| formula | case | theory | remark | mean energy of the second-lowest Hf d level in the conduction band (above the valence band edge) [eV] | bottom of the second-lowest Hf d level in the conduction band (above the valence band edge) [eV] | top of the second-lowest Hf d level in the conduction band (above the valence band edge) [eV] | filling of the second-lowest Hf d level in the conduction band [%] | share on Hf of the second-lowest Hf d level in the conduction band [%] |
|---|---|---|---|---|---|---|---|---|
| GaN (P63mc) with Hf on 6.25% of the Ga sites (2.7×10²¹ cm⁻³) | periodic array of neutral dopants, at the undoped r2SCAN lattice, no spin-orbit coupling | TASK on r2SCAN geometries | not checked against measurements | 5.60 | 4.88 | 6.90 | 0.0 | 46 |